DFT-r2SCAN gives rhombohedral Mg$_{16}$MnAl$_{12}$ [R3m] a field gradient Vzz (Mn) of 2.18 ×10²¹ V/m², a field gradient's asymmetry (Mn) of 0.00, a quadrupole coupling size (Mn) of 17.4 MHz and a highest NQR line (Mn) of 5.22 MHz.
DFT-r2SCAN predicts that orthorhombic Pd$_3$Ag$_3$Au$_2$ [Immm] has an elastic constant (C11) of 177 GPa, an elastic constant (C12) of 123 GPa, an elastic constant (C13) of 133 GPa, an elastic constant (C22) of 177 GPa, an elastic constant (C23) of 125 GPa and an elastic constant (C33) of 175 GPa.